Simulation summary

Ba2 Se4 V1 in P2₁/m / DFT-PBEsol / formation energy: -1.46 eV/atom
Co2 Ge4 Zr3 in C2/m / DFT-r2SCAN / mean distance from Zr to its 6 nearest neighbours: 2.819 Å